Compound; Space group; Method; Result
CaZr(SO4)3; #161; r2SCAN; "electronic permittivity 2.48; ionic permittivity 4.76; refractive index 1.57; birefringence 0.006; reflectance below the gap 0.050; electronic polarisability 21.7 Å³ per formula unit"
Ba2MgIrO6; #225; HSE06; "electronic permittivity 5.18; refractive index 2.28; birefringence 0.000; reflectance below the gap 0.152; electronic polarisability 18.3 Å³ per formula unit"
Sr3As2; Pnma; r2SCAN and r2SCAN+rVV10; "electronic permittivity 7.61; ionic permittivity 8.92; refractive index 2.76; birefringence 0.043; reflectance below the gap 0.219; electronic polarisability 26.0 Å³ per formula unit"
SrYSi4N7; #186; HSE06; "electronic permittivity 4.56; refractive index 2.13; birefringence 0.001; reflectance below the gap 0.131; electronic polarisability 19.9 Å³ per formula unit"